Calculated properties

We ran PBEsol on NbCoNiSi2 in I-4m2 and found that its density of states within about 0.2 eV of the Fermi level is 0.666 states/eV per atom, its spin polarisation near the Fermi level is 13.24 % and its largest spin moment on one atom is 0.156 μB.